Task: estimate the r²SCAN result for hcp FeH.
Answer: net magnetic moment 1.28 μB per atom
When FeH (ε' (double hcp), P63/mmc) is measured, the saturation moment per atom is 1.1 μB (0 K, approximate, x about 1).

Task: estimate the r²SCAN result for tetragonal SrPd$_2$Pb$_2$ intermetallic (No. 139).
Answer: net magnetic moment 0.00 μB per atom

Task: estimate the r²SCAN+rVV10 result for Au2BrCl (C2/m).
Answer: net magnetic moment 0.00 μB per atom

Q: What does r²SCAN give for tetragonal GdRh$_2$GeSi (No. 107)?
A: The net magnetic moment is 0.00 μB per atom.

Task: estimate the HSE result for tetragonal LiBF$_4$ (No. 82).
Answer: net magnetic moment 0.00 μB per atom

Task: estimate the HSEsol result for orthorhombic rubidium lead bromide RbPb$_2$Br$_5$ (No. 65).
Answer: net magnetic moment 0.00 μB per atom

Q: What does r²SCAN give for monoclinic vanadium rhenium boride V$_3$Re$_5$B$_4$ (No. 6)?
A: The net magnetic moment is 0.00 μB per atom.

Q: What does r²SCAN+U give for double perovskite Ba$_2$ZnMoO$_6$?
A: The net magnetic moment is 0.00 μB per atom.

Task: estimate the r²SCAN result for BaSiB2O6 (Cc).
Answer: net magnetic moment 0.00 μB per atom

Q: What does r²SCAN give for monoclinic sodium vanadium oxide NaV$_2$O$_5$ (No. 12)?
A: The net magnetic moment is 0.00 μB per atom.

Q: What does r²SCAN+rVV10 give for RbNi2Zn4Sb2 (I4/mmm)?
A: The net magnetic moment is 0.00 μB per atom.

Task: estimate the r²SCANh result for rhombohedral thallium bismuth hafnium oxide TlBiHf$_2$O$_6$ (No. 146).
Answer: net magnetic moment 0.00 μB per atom

Task: estimate the r²SCAN result for orthorhombic hafnium tantalum ruthenium boride HfTa$_2$Ru$_2$B$_2$ (No. 65).
Answer: net magnetic moment 0.04 μB per atom

Q: What does HSE give for monoclinic copper selenide CuSe (No. 15)?
A: The net magnetic moment is 0.00 μB per atom.

Q: What does r²SCAN+rVV10 give for tetragonal ordered Cs$_{0.5}$K$_{0.5}$H (No. 141)?
A: The net magnetic moment is 0.00 μB per atom.

Q: What does r²SCAN+rVV10 give for monoclinic Au$_3$O$_2$(CO$_3$) (No. 12)?
A: The net magnetic moment is 0.00 μB per atom.